DFT results

- GaAl₃N₃P (#38), under an applied pressure of 5 GPa: HSE06 volume per atom 12.3 Å³ per atom
- HfRh2Cu (P4/mmm): TPSS volume per atom 14.6 Å³ per atom
- Zn₂SSe (#122), (110)-plane biaxial strain: +0.5%: r2SCAN-L volume per atom 21.3 Å³ per atom
- AgCuSb (#216): MACE-MPA-0 (machine-learned potential) volume per atom 20.2 Å³ per atom